First-principles data

1. Sb + Tl system (two neutral atoms in free space), lowest electronic state found, head-on collision, by centre-of-mass energy: scalar-relativistic CCSD(T) (remark: not checked against measurements) minimum internuclear distance at a collision energy of 300 eV 1.040 Å
2. Mg + Sr system (two neutral atoms in free space), lowest electronic state found, head-on collision, by centre-of-mass energy: scalar-relativistic LDA (remark: not checked against measurements) minimum internuclear distance at a collision energy of 1000 eV 0.4911 Å, minimum internuclear distance at a collision energy of 3000 eV 0.3202 Å
3. Rb + Ru system (two neutral atoms in free space), lowest electronic state found, head-on collision, by centre-of-mass energy: scalar-relativistic CCSD(T) (remark: not checked against measurements) minimum internuclear distance at a collision energy of 1 eV 2.080 Å, minimum internuclear distance at a collision energy of 3 eV 1.868 Å, minimum internuclear distance at a collision energy of 10 eV 1.641 Å, minimum internuclear distance at a collision energy of 30 eV 1.412 Å, minimum internuclear distance at a collision energy of 100 eV 1.141 Å, minimum internuclear distance at a collision energy of 300 eV 0.905 Å
4. Tc + Pd system (two neutral atoms in free space), lowest electronic state found, head-on collision, by centre-of-mass energy: scalar-relativistic MP2 (remark: not checked against measurements; less sure, as one determinant describes the pair poorly) minimum internuclear distance at a collision energy of 1 eV 1.867 Å
5. an isolated pair of neutral V and Ni atoms, lowest electronic state found, head-on collision, by centre-of-mass energy: scalar-relativistic CCSD(T) (remark: not checked against measurements) minimum internuclear distance at a collision energy of 3000 eV 0.3544 Å
6. an isolated pair of neutral Sr and In atoms, lowest electronic state found, head-on collision, by centre-of-mass energy: scalar-relativistic Hartree-Fock (remark: not checked against measurements) minimum internuclear distance at a collision energy of 1000 eV 0.689 Å, minimum internuclear distance at a collision energy of 3000 eV 0.484 Å
7. Rh + W system (two neutral atoms in free space), lowest electronic state found, head-on collision, by centre-of-mass energy: scalar-relativistic r2SCAN (remark: not checked against measurements) minimum internuclear distance at a collision energy of 300 eV 0.946 Å, minimum internuclear distance at a collision energy of 1000 eV 0.721 Å, minimum internuclear distance at a collision energy of 3000 eV 0.531 Å
8. an isolated pair of neutral Nb and Os atoms, lowest electronic state found, head-on collision, by centre-of-mass energy: scalar-relativistic CCSD(T) (remark: not checked against measurements) minimum internuclear distance at a collision energy of 300 eV 0.943 Å, minimum internuclear distance at a collision energy of 1000 eV 0.714 Å, minimum internuclear distance at a collision energy of 3000 eV 0.525 Å
9. an isolated pair of neutral Mn and Re atoms, lowest electronic state found, head-on collision, by centre-of-mass energy: scalar-relativistic LDA (remark: not checked against measurements; lacks spin-orbit coupling, which matters here) minimum internuclear distance at a collision energy of 1 eV 1.530 Å, minimum internuclear distance at a collision energy of 3 eV 1.484 Å, minimum internuclear distance at a collision energy of 10 eV 1.382 Å, minimum internuclear distance at a collision energy of 30 eV 1.237 Å, minimum internuclear distance at a collision energy of 100 eV 1.037 Å
10. an isolated pair of neutral Li and Ru atoms, lowest electronic state found, head-on collision, by centre-of-mass energy: scalar-relativistic CCSD(T) (remark: not checked against measurements) minimum internuclear distance at a collision energy of 1000 eV 0.3199 Å, minimum internuclear distance at a collision energy of 3000 eV 0.1861 Å
11. an isolated pair of neutral Y and Zr atoms, lowest electronic state found, head-on collision, by centre-of-mass energy: scalar-relativistic PBE0 (remark: not checked against measurements) minimum internuclear distance at a collision energy of 1000 eV 0.648 Å, minimum internuclear distance at a collision energy of 3000 eV 0.464 Å
12. He + In system (two neutral atoms in free space), lowest electronic state found, head-on collision, by centre-of-mass energy: scalar-relativistic MP2 (remark: not checked against measurements) minimum internuclear distance at a collision energy of 1 eV 1.874 Å, minimum internuclear distance at a collision energy of 3 eV 1.531 Å, minimum internuclear distance at a collision energy of 10 eV 1.201 Å, minimum internuclear distance at a collision energy of 30 eV 0.935 Å, minimum internuclear distance at a collision energy of 100 eV 0.660 Å, minimum internuclear distance at a collision energy of 300 eV 0.452 Å